Simulation summary

[RPA@PBEsol] VHfS4 (I-4, tetragonal), FM (remark: doubtful: it includes the strain energy of another functional's geometry): E_form = -1.00 eV atom⁻¹
[DFT (r2SCAN)] Ba3Au2Zn2P4 (P-3m1, trigonal), P = 2 GPa: change in cell volume = -2.871 %
[DFT (PBEsol)] Co5Al4Ge (P4/mmm), spins alternating (110) planes: calculated band-gap energy = 0.00 eV
[hybrid DFT (HSE06)] TlSe-type InGaTe2 (I4/mcm), +3% uniaxial strain along [100]: calculated band-gap energy = 0.28 eV
[HSE06+D3] InGaO3 (Cmc21, orthorhombic), +2% (010) biaxial strain: d_max from In to its first coordination shell = 2.252 Å, lattice strain perpendicular to the (010) planes = -2.199 %
[DFT (r2SCAN)] Hg5S2SeTe2 (C2/m, monoclinic) (remark: doubtful): E_form = -0.06 eV atom⁻¹
[DFT (r2SCAN)] LaLuN2 (P4/mmm, tetragonal): D(E) averaged from about 0.2 eV below to about 0.2 eV above EF = 0.039 states/eV per atom, Hill-averaged shear modulus GH = 98.09 GPa, E_Hill = 241.6 GPa, c11 = 273.3 GPa, c12 = 83.59 GPa, c13 = 88.54 GPa
[DFT (PBEsol)] In3Al3P4As2 (P3m1, trigonal), +2% (0001) biaxial strain: electron effective mass = 0.09 m₀
[SCAN+rVV10] CsScSSe (R3m, rhombohedral): electron effective mass = 0.53 m₀
[hybrid DFT (HSE06)] Ag3POSe3 (Cm, monoclinic): calculated smallest direct gap = 1.850 eV
[DFT (r2SCAN)] Ca8Co (Fm-3m), -1.5% uniaxial strain along [110]: atomic volume = 38.1 Å³/atom
[PBEsol+DMFT] Ru4PdGa5 (P4/mmm, tetragonal): maximum dynamically screened moment of a d shell in the paramagnetic state = 0.151 μB, largest instantaneous d-shell moment m_inst = 1.463 μB, m*/m_band = 1.198
[DFT (PBEsol)] FeAg2CuO4 (P2/m, monoclinic) (remark: doubtful): atomic volume = 11.5 Å³/atom
[hybrid DFT (HSE06)] MnPt2Se6 (C2/m, monoclinic), ferromagnetic (110) planes stacked antiferromagnetically: largest local magnetic moment (spin contribution) = 3.727 μB
[DFT (r2SCAN)] VCr7 (I4/mmm, tetragonal), P = 2 GPa: atomic volume = 11.4 Å³/atom
[DFT (r2SCAN)] Ti2Ta2Nb2C3 (C2/m, monoclinic), -0.75% [100] uniaxial strain: atomic volume = 13.7 Å³/atom